First-principles data

formula, space group, case, theory, remark, maximum atom-resolved spin moment [μ_B]
NaSr2Fe2N3, "C2/c, #15", -, r2SCAN meta-GGA, -, 2.727
Na2MnF6, "P-31m, #162", ferromagnetic, HSE06 hybrid DFT, -, 2.662
SrMnIn3, Pm-3m, +1% uniaxial strain along [001], r2SCAN+rVV10, -, 3.221
BaMn2NP, Cmcm, at 5 GPa, mBEEF, not the ground state; doubtful: the result may owe much to the strain of another method's geometry, 2.296